r2SCAN+rVV10 run on borophosphosilicate glass (BPSG) with 3 B and 2 P atoms per 14 Si atoms (Si28B6P4O75 cell), reaction B-O + HF → B-F + H-O of one molecule with one B-O bond, one reaction site chosen for a low transition state: 1.35 Å bond, attacked B 3-fold coordinated by O, leaving O linked to 1 B and 1 Si at 155° from the bond (remark: this method missed its lab check on reaction energies; the glass is a bond-switching model; other bonds change too; the molecule splits at another bond first) finished: free energy of reaction (each gas at 1 bar, 25 °C) = -0.37 eV, free energy of reaction (each gas at 1 bar, 400 °C) = 0.20 eV, free energy of reaction (each gas at 1 bar, 900 °C) = 0.93 eV
r2SCAN+rVV10 run on amorphous SiN:H network in which H makes up 20% of the atoms (Si44N62H26 cell), reaction Si-H + H2 → Si-H + H2 of one molecule with one Si-H bond, one representative 1.48 Å bond, attacked Si coordinated by 1 H and 3 N, leaving H by 1 Si (remark: this method missed its lab check on reaction energies; the glass is a bond-switching model; an exchange, so it measures only a rearrangement of the glass) finished: free energy of reaction (each gas at 1 bar, with the by-product removed to the gas, 25 °C) = 0.00 eV, free energy of reaction (each gas at 1 bar, with the by-product removed to the gas, 400 °C) = 0.00 eV, free energy of reaction (each gas at 1 bar, with the by-product removed to the gas, 900 °C) = 0.00 eV
r2SCAN+rVV10 run on hydrogenated amorphous silicon carbonitride (SiCN:H) with 39% H (modelled as Si36N22C28H54), reaction Si-C + H2O → Si-OH + H-C of one molecule with one Si-C bond, at one 1.91 Å bond picked for a low transition state, with the attacked Si bonded to 1 N and 3 C, and the leaving C to 4 Si at angles of 99°, 102° and 108° to the bond (remark: this method missed its lab check on reaction energies; the glass is a bond-switching model) finished: free energy of reaction (each gas at 1 bar, 25 °C) = 0.27 eV, free energy of reaction (each gas at 1 bar, 400 °C) = 0.91 eV, free energy of reaction (each gas at 1 bar, 900 °C) = 1.73 eV
r2SCAN+rVV10 run on OSG (SiCOH) with one methyl group per three Si atoms (modeled as Si30C10O55H30), reaction Si-CH3 + H2 → Si-H + CH4 of one molecule with one Si-CH3 bond, one site picked for a low-lying product, d(Si–C) = 1.83 Å, attacked Si bound to 3 O + 1 C, leaving C to 3 H + 1 Si, ∠Si–C–X = 110°, 111°, 112° (remark: this method missed its lab check on reaction energies; the glass is a bond-switching model) finished: free energy of reaction (each gas at 1 bar, with the by-product removed to the gas, 25 °C) = -0.06 eV, free energy of reaction (each gas at 1 bar, with the by-product removed to the gas, 400 °C) = -0.10 eV, free energy of reaction (each gas at 1 bar, with the by-product removed to the gas, 900 °C) = -0.10 eV
r2SCAN+rVV10 run on glassy AlN, reaction Al-N + H2O → Al-OH + H-N of one molecule with one Al-N bond, one scissile bond of 2.04 Å picked for a low-energy TS, attacked Al centre bearing 4 N, departing N bearing 4 Al at 87°, 114° and 116° to the scissile bond (remark: this method missed its lab check on reaction energies; a learned potential made the glass; other bonds change too; the search is unsure in glasses with a metal) finished: free energy of reaction (each gas at 1 bar, 25 °C) = -0.49 eV, free energy of reaction (each gas at 1 bar, 400 °C) = 0.19 eV, free energy of reaction (each gas at 1 bar, 900 °C) = 1.06 eV
r2SCAN+rVV10 run on glassy HfO2, reaction Hf-O + NH3 → Hf-NH2 + H-O of one molecule with one Hf-O bond, at one representative 2.2 Å Hf–O bond, attacked Hf coordinated by 6 O, leaving O by 4 Hf at 99°, 102° and 105° to that bond (remark: this method missed its lab check on reaction energies; a learned potential made the glass; other bonds change too; the search is unsure in glasses with a metal; the attacked bond doesn't fully break) finished: free energy of reaction (each gas at 1 bar, 25 °C) = 2.44 eV, free energy of reaction (each gas at 1 bar, 400 °C) = 3.08 eV, free energy of reaction (each gas at 1 bar, 900 °C) = 3.88 eV
r2SCAN+rVV10 run on Si32P4O74 model of phosphosilicate glass with one phosphorus atom per eight silicon atoms, reaction P-O + H2 → P-H + H-O of one molecule with one P-O bond, one reaction site chosen for a low transition state: 1.58 Å bond, attacked P 4-fold coordinated by O, leaving O linked to 1 P and 1 Si at 143° from the bond (remark: this method missed its lab check on reaction energies; the glass is a bond-switching model) finished: free energy of reaction (each gas at 1 bar, 25 °C) = 0.58 eV, free energy of reaction (each gas at 1 bar, 400 °C) = 1.06 eV, free energy of reaction (each gas at 1 bar, 900 °C) = 1.71 eV
r2SCAN+rVV10 run on porous organosilica glass (SiCOH) with Me/Si = 2/3 (simulation cell: Si27C18O45H54), reaction Si-CH3 + H2O → Si-OH + CH4 of one molecule with one Si-CH3 bond, a single 1.84 Å bond, picked for its low TS energy, between the attacked Si (bound to 3 O, 1 C) and the leaving C (bound to 3 H, 1 Si, angles to the bond 110°, 111°, 111°) (remark: this method missed its lab check on reaction energies; the glass is a bond-switching model; includes a lasting rearrangement of the glass) finished: free energy of reaction (each gas at 1 bar, with the by-product removed to the gas, 25 °C) = -1.12 eV, free energy of reaction (each gas at 1 bar, with the by-product removed to the gas, 400 °C) = -1.05 eV, free energy of reaction (each gas at 1 bar, with the by-product removed to the gas, 900 °C) = -0.95 eV
r2SCAN+rVV10 run on glassy Al2SiO5, reaction Al-O + HF → Al-F + H-O of one molecule with one Al-O bond, single site chosen for low TS energy, bond length: 1.72 Å, attacked Al coordination: 4 O, leaving O coordination: 1 Si + 1 Al, bond angle at that O: 156° (remark: this method missed its lab check on reaction energies; a learned potential made the glass; other bonds change too; the search is unsure in glasses with a metal; the molecule splits at another bond first; the attacked bond doesn't fully break) finished: free energy of reaction (each gas at 1 bar, 25 °C) = -1.01 eV, free energy of reaction (each gas at 1 bar, 400 °C) = -0.39 eV, free energy of reaction (each gas at 1 bar, 900 °C) = 0.40 eV
r2SCAN+rVV10 run on glassy MgSiO3, reaction Mg-O + HF → Mg-F + H-O of one molecule with one Mg-O bond, single site chosen for low TS energy, bond length: 1.86 Å, attacked Mg coordination: 5 O, leaving O coordination: 1 Si + 1 Mg, bond angle at that O: 148° (remark: this method missed its lab check on reaction energies; a learned potential made the glass; the search is unsure in glasses with a metal; the molecule falls apart with no barrier; the attacked bond doesn't fully break) finished: free energy of reaction (each gas at 1 bar, 25 °C) = -0.43 eV, free energy of reaction (each gas at 1 bar, 400 °C) = 0.14 eV, free energy of reaction (each gas at 1 bar, 900 °C) = 0.87 eV
r2SCAN+rVV10 run on a-SiC:H (42 at.% H, Si40C44H60), reaction Si-CH3 + HCl → Si-Cl + CH4 of one molecule with one Si-CH3 bond, at one 1.89 Å bond picked for a low product, with the attacked Si bonded to 4 C, and the leaving C to 3 H and 1 Si at angles of 104°, 109° and 122° to the bond (remark: this method missed its lab check on reaction energies; the glass is a bond-switching model) finished: free energy of reaction (each gas at 1 bar, with the by-product removed to the gas, 25 °C) = -1.28 eV, free energy of reaction (each gas at 1 bar, with the by-product removed to the gas, 400 °C) = -1.25 eV, free energy of reaction (each gas at 1 bar, with the by-product removed to the gas, 900 °C) = -1.19 eV
r2SCAN+rVV10 run on low-k organosilicate glass (SiCOH) with a 1:1 CH3:Si ratio (Si22C22O33H66 supercell), reaction Si-CH3 + HF → Si-F + CH4 of one molecule with one Si-CH3 bond, a single typical 1.84 Å bond between the attacked Si (bound to 3 O, 1 C) and the leaving C (bound to 3 H, 1 Si, angles to the bond 109°, 111°, 113°) (remark: this method missed its lab check on reaction energies; the glass is a bond-switching model) finished: free energy of reaction (each gas at 1 bar, with the by-product removed to the gas, 25 °C) = -1.56 eV, free energy of reaction (each gas at 1 bar, with the by-product removed to the gas, 400 °C) = -1.53 eV, free energy of reaction (each gas at 1 bar, with the by-product removed to the gas, 900 °C) = -1.46 eV